DFT results

zinc-blende SiGe, B at the Ge position paired with interstitial H, an ordered alloy, charge -1, spin 1/2, about C3v symmetry, nucleus: Si with 4 Ge at 2.39 to 2.41 Å, 3.71 Å from the atom with the most spin, mean of 3 alike by r2SCAN on HSE06 geometries (remark: this charge is never the stable one; probably depends on the cell's size) => net spin within the atom's Voronoi cell 0.023 electrons
gas-phase protolysis Mo(N(CH3)2)4 + HCl → Mo(N(CH3)2)3Cl + HN(CH3)2 by transition-state theory with Eckart tunneling on PW6B95-D3(BJ)//ωB97X-D3(BJ) (remark: the same calculation in ωB97M-V missed its lab check on rates; overstated, as the saddle lies below the reactants) => log10 of the bimolecular rate constant in cm³/(molecule·s) at 100 °C (high-pressure limit) -10.8, log10 of the bimolecular rate constant in cm³/(molecule·s) at 200 °C (high-pressure limit) -11.0, log10 of the bimolecular rate constant in cm³/(molecule·s) at 300 °C (high-pressure limit) -11.1, log10 of the bimolecular rate constant in cm³/(molecule·s) at 400 °C (high-pressure limit) -11.2
reaction Rh(CH2CHCHCH2)(Cp)* → Rh(cyclo[CCHCHCHCH])(CH2CHCHCH2)* + H* on Rh(111) by harmonic transition-state theory on rev-vdW-DF2 (remark: this method missed its lab check on barriers) => log10 of the forward rate constant in s⁻¹ at 200 °C 8.0, log10 of the forward rate constant in s⁻¹ at 300 °C 8.8, log10 of the forward rate constant in s⁻¹ at 400 °C 9.4, log10 of the reverse rate constant in s⁻¹ at 300 °C, per site at unit coverages 0.9, log10 of the reactive sticking coefficient at 300 °C 0.0
amorphous In-Ga-Zn oxide (In:Ga:Zn = 2:3:1), O atom (bonded to 1 In, 1 Ga and 2 Zn; 3.18 Å from the defect) at an O vacancy (charge 0; the missing O was bonded to 1 In, 1 Ga and 1 Zn; nearest metals Ga at 1.4 Å, Zn at 2.0 Å, In at 2.0 Å, In at 3.3 Å and Zn at 3.4 Å) by r²SCAN (remark: such values missed their lab check; a learned potential made the glass) => C_Q(¹⁷O) -2.74 MHz, quadrupolar asymmetry 0.76
the reaction Al(CH2CHCH2)(C2H5)* → Al(C2H5)* + CH2CHCH2* on Al/Co-terminated CoAl(110) by rev-vdW-DF2 (remark: this method puts whole depositions too far uphill) => reaction energy for separately adsorbed reactants and products -0.24 eV
fluorine incorporated in place of oxygen in an amorphous In-Ga-O network (In-to-Ga ratio of 2 to 1), O site, first shell in the undefected cell: 2 Ga at 1.87, 1.89 Å + 2 In at 2.41, 2.47 Å by r²SCAN (remark: a learned potential made the glass; not checked against measurements; one site in one model) => energy change on filling the oxygen vacancy from ½F2 (charge 0 before and +1 after, Fermi level at the conduction band edge, negative if favourable) -4.59 eV, energy change on filling the oxygen vacancy from ½F2 (charge +2 before and +1 after, Fermi level at the conduction band edge, negative if favourable) -3.69 eV
gaseous PO2⁺, cation of: phosphorus dioxide by ωB97M-V//ωB97X-D3(BJ) => spin degeneracy of the electronic ground state 1
gas-phase unimolecular decomposition of the SiF2(NiPr2) cation to SiF(NiPr2) + F⁺ by ωB97M-V//ωB97X-D3(BJ) (remark: not checked against measurements) => 0 K dissociation energy 15.19 eV
BN (space group F-43m), Zn on B's site, charge +1, 2 unpaired electrons, no free-carrier scattering, 1e20 defects/cm³ by r2SCAN + T-matrix and Boltzmann transport (remark: this method missed its lab check on dopants that give free carriers; leaves out scattering by the defect's spin or reorientation; rough, as its spin state depends on the k-points; sensitive to a small gap between the defect's levels) => average inverse relaxation time for phonon-defect scattering at 3 THz (mass term only) 0.52 ns⁻¹, average inverse relaxation time for phonon-defect scattering at 4 THz (mass term only) 2.1 ns⁻¹, average inverse relaxation time for phonon-defect scattering at 6 THz (mass term only) 22 ns⁻¹, average inverse relaxation time for phonon-defect scattering at 8 THz (mass term only) 280 ns⁻¹, average inverse relaxation time for phonon-defect scattering at 12 THz (mass term only) 120 ns⁻¹, average inverse relaxation time for phonon-defect scattering at 16 THz (mass term only) 65 ns⁻¹
splitting of SiCl(CH3)3* into co-products SiCl(CH3)2* and CH3* on the (0001) face of ruthenium by RPBE//rev-vdW-DF2 (remark: not checked against measurements) => reaction energy for separately adsorbed reactants and products -0.49 eV
clean Si(100)-p(2×2) buckled-dimer surface after addition of 8.5 F atoms per nm², recoil ejection of F from the surface, fluorine at the very top of the slab, attached through 1 F–Si bond, recoiling perpendicularly outward, 0 K, 1.18 nm² cell by r2SCAN+rVV10 on r2SCAN geometries (remark: the same calculation in r2SCAN missed its lab check on differences between elements' cohesive energies) => energy required to fully detach neutral F without re-optimisation of any atomic positions 5.79 eV
β-Si3N4(0001) surface terminated with 6.0 OH nm⁻² and 6.0 NH nm⁻², reaction O-H* + SiMe3(NMe2) → O-SiMe3* + HNMe2 (SiMe3(NMe2) = (dimethylamino)trimethylsilane), 10 Pa gas pressure, 1.50 nm² cell by transition-state theory on optB88-vdW//r2SCAN+rVV10 (remark: r2SCAN+rVV10 missed its lab check on sticking probabilities; a higher saddle may lie on the way; the saddle covers only part of the step; the slab has a lower form) => Arrhenius activation energy at 250 °C, relative to the adsorbed state 0.73 eV, common logarithm of the forward reaction rate coefficient (per second, from the adsorbed state) at 250 °C 3.6, log10 of the rate constant of the reverse reaction in s⁻¹ at 250 °C -1.4, log10 of the reaction probability per impingement at T = 250 °C -4.2
AlMe2Cl adsorbed on fluorinated hexagonal La2O3(0001), with 15.0 F per nm², molecular adsorption, coverage 0.83 nm⁻² by rev-vdW-DF2//r2SCAN+rVV10 (remark: not checked against measurements; one of several forms of this termination; counts from the monomer, though the vapour can be largely dimers; the surface is metastable, as it has a lower form) => adsorption energy E_ads (negative = exothermic) -1.46 eV
dissociation of adsorbed BH2OC(CH3)(CHC(CH3)(O)) into acac* and BH2* on Co(0001), acac: acetylacetonate by harmonic transition-state theory on RPBE//rev-vdW-DF2 (remark: the reactant is unbound in this method, so this means little) => log10 of the forward rate constant in s⁻¹ at 200 °C 5.3, log10 of the forward rate constant in s⁻¹ at 300 °C 6.7, log10 of the forward rate constant in s⁻¹ at 400 °C 7.7
GaN(10-10) surface with every topmost Ga capped by one NH2 and every topmost N by one H, N atom (in C6H6N; bonded to H and C, and to Ga of the surface; accepting an H bond from N, donating an H bond to N) of the adsorbed product of the step NH2* + aniline → NHPh* + NH3, coverage 1.01 × 10¹⁴ cm⁻² by r2SCAN+rVV10 (remark: the product may have lower forms) => bond distance R(N–H) 1.02 angstrom, bond distance R(N–C) 1.39 angstrom, interatomic distance of the N-Ga bond (adsorbate to substrate) 1.90 angstrom, r(H···A) as hydrogen-bond acceptor from N–H 2.37 angstrom, H···N distance of the donated hydrogen bond 2.27 angstrom, perpendicular height above the outermost heavy atom of the adsorbate-free substrate 0.0 angstrom
vacancy-compensated Fe-doped Hf0.5Zr0.5O2 in the antipolar Pbca structure, 6.25% Fe on cation sites, 1.56% V_O on O sites, zero external stress, random alloy modelled by one Hf15Zr15Fe2O63 SQS by r2SCAN+rVV10 => unit-cell volume per cation site 33.12 Å3, net spin magnetization per simulation cell (FM initial moments) 10 Bohr magnetons
bare Cu(111) slab, RuO4 adsorbed on a full inhibitor layer of ethanol (bound by EtOH → C2H5O* + ½ H2; 4.7 per nm²), less one molecule per cell,, 10 Pa gas pressure, 1.48 nm² cell by transition-state theory on r2SCAN+rVV10 (remark: not checked against measurements; the inhibitors move aside, over an unknown barrier; with estimated vibrations) => log10 of the equilibrium fractional coverage by the intact molecule at 250 °C, ignoring reactions 0.0
cleavage of adsorbed COH into OH* and C* at the γ-TiAl(110) surface terminated by Al atoms by rev-vdW-DF2 (remark: this method missed its lab check) => intrinsic activation energy of the surface step, from the adsorbed reactant 0.07 eV
gas-phase dissociative electron attachment e⁻ + Zr(SiH3)(OMe)3 → Zr(OMe)3 + SiH3⁻ by r2SCAN-D4//ωB97X-D3(BJ) (remark: not checked against measurements) => thermodynamic threshold (T = 0 K) 1.21 eV
gaseous WHF, name: fluorohydridotungsten by CCSD(T)//ωB97X-D3(BJ) (remark: not checked against measurements) => vertical ionization energy 8.47 eV, adiabatic IE 8.30 eV, vertical electron affinity 1.15 eV
splitting of WO(CH3)F3* into co-products WOF3* and CH3* on the (110) face of tungsten by RPBE//rev-vdW-DF2 => intrinsic activation energy of the surface step, from the adsorbed reactant 0.60 eV
amorphous phase of Ta2O5, reaction Ta-O + HF → Ta-F + H-O of one molecule with one Ta-O bond, for one representative 1.84 Å Ta–O bond, attacked Ta coordinated by 6 O, leaving O by 2 Ta, Ta–O–Ta angle 145° by PBE0-D3(BJ) on r2SCAN+rVV10 geometries (remark: barely checked against measurements; a learned potential made the glass; other bonds change too; probably about 0.2 eV too low, to judge by coupled cluster on molecules; the search is unsure in glasses with a metal; the attacked bond doesn't fully break; a higher saddle may lie on the way) => transition-state energy relative to the gas-phase molecule and pristine glass 1.54 eV, activation energy E_a from the lowest-energy pre-reaction state at the bond 1.50 eV
aqueous-phase acidic hydrolysis of the silicon–nitrogen bond by H3O⁺ in silicon nitride modeled as the Si(NH2)3-NHSi(NH2)3 cluster, extra explicit waters: 3, etchant: 1 M, mechanism: associative by B3LYP-D4/C-PCM (remark: this method missed its lab check; probably overstates the barrier, as another protonated group would leave first; another path, with a much lower barrier, may be taken instead; ωB97M-V's Si-N barriers are far below those from measured etch rates) => free-energy increase ΔG at 25 °C between the two states identified by ωB97M-V as setting the barrier 49.6 kJ/mol
monoclinic hafnia (space group P2_1/c, monoclinic), W at the Hf position, energetically preferred configuration in each charge state by HSE06 (remark: the supercell may bias an open shell's anisotropy; not checked against measurements) => rate of change of formation energy with (001) in-plane biaxial tensile strain at charge 0 40 meV/%, strain coefficient of the formation energy for uniaxial stress along [100], tension positive, charge state q = 0 8 meV/%
step in which adsorbed MoF6 and adsorbed Al react to give adsorbed MoF5 and adsorbed AlF on Mo(110) by r2SCAN+rVV10//rev-vdW-DF2 (remark: this method puts whole depositions too far uphill; an adsorbed state has a lower form, perhaps behind a barrier) => reaction energy for separately adsorbed reactants and products -2.55 eV
third transition state of HF2⁻ attack on the silicon nitride model cluster Si(NH2)2F-NHSiH3 in aqueous solution (Si–N cleavage pathway), 3 further explicit waters, etchant at 1 mol/L, associative path; at this point: H transfer by ωB97M-V/SMD//B3LYP-D4 => Si(central)–N(leaving) Wiberg index 0.51, IAO-derived charge of the silicon center 1.86 e, q_IAO(leaving N) -1.04 e
gas-phase dissociation Ta(NMe2)3⁻ → Ta(NMe2)2 + NMe2⁻ by ωB97M-V//ωB97X-D3(BJ) (remark: not checked against measurements; the ion is at best metastable) => 0 K dissociation energy 3.06 eV
hydrogenated amorphous silicon nitride (SiN:H) with 20% H (modelled as Si44N62H26), one H2O molecule, at one cell's bottleneck, in a ring of 9 Si and 9 N atoms, centred 1.4 Å from the nearest atom of the undisturbed glass, closest contact H to N 1.49 Å by r2SCAN+rVV10 (remark: not checked against measurements; the glass is a bond-switching model; for the intact gas, which may also react with the glass) => permeation barrier (highest point on the lowest-barrier path through the glass, relative to the free gas) 0.93 eV, activation energy for diffusion, from the most stable site to the top of the easiest path through the glass 1.75 eV, ZPVE contribution to the permeation energy barrier 0.11 eV
MgO (space group Fm-3m), B on O's site, charge +3, B relaxed off the site, like an interstitial beside a vacancy, no free-carrier scattering, 1e20 defects/cm³ by HSE06 (partly with r2SCAN force constants) + T-matrix and Boltzmann transport (remark: the same calculation in r2SCAN missed its lab check on dopants that give free carriers) => average inverse relaxation time for phonon-defect scattering at 2 THz (mass term only) 0.0037 ns⁻¹, average inverse relaxation time for phonon-defect scattering at 3 THz (mass term only) 0.018 ns⁻¹, average inverse relaxation time for phonon-defect scattering at 4 THz (mass term only) 0.051 ns⁻¹, average inverse relaxation time for phonon-defect scattering at 6 THz (mass term only) 0.20 ns⁻¹, average inverse relaxation time for phonon-defect scattering at 8 THz (mass term only) 0.28 ns⁻¹, average inverse relaxation time for phonon-defect scattering at 12 THz (mass term only) 10 ns⁻¹
layered hexagonal (held flat) Ga0.75Sc0.25N with compensating vacancies on 2.08% of the cation sites and compensating vacancies on 2.08% of the N sites, zero external stress, random alloy modelled by one Ga35Sc12N47 SQS by LDA => unit-cell dimension a 3.389 angstrom, unit-cell parameter c 4.528 angstrom
free-standing (111) slab of polar orthorhombic (Pca21) Hf0.5Zr0.5O2 with 5 cation layers, polar c axis, alternating Hf/Zr planes, F⁻ and H⁺ added to the positive and negative faces respectively, 1 of each per 45 Å² surface cell by r2SCAN+rVV10 (remark: not checked against measurements) => average net cation charge from Bader analysis in cation layer 1, counted from the face with positive bound charge 2.66 e, average net cation charge from Bader analysis in cation layer 2, counted from the face with positive bound charge 2.67 e, average net cation charge from Bader analysis in cation layer 3, counted from the face with positive bound charge 2.67 e, average net cation charge from Bader analysis in cation layer 4, counted from the face with positive bound charge 2.68 e, average net cation charge from Bader analysis in cation layer 5, counted from the face with positive bound charge 2.65 e
amorphous In-Ga-Zn oxide (In:Ga:Zn = 1:3:2), hydroxyl's O at interstitial H (charge +1) by r2SCAN with half a core hole (remark: such values missed their lab check; a learned potential made the glass) => change in centroid energy of an atom's O K-edge absorption on introducing the defect, average of 16 sites 1.31 eV, O K-edge XANES centroid shift vs. the same atom without the defect (min of 16 sites) 0.98 eV, ΔE_centroid (O K-edge XAS, same atom with defect minus without, max over 16 sites) 1.73 eV, 1σ spread in the O K-edge centroid shift across 16 sites 0.22 eV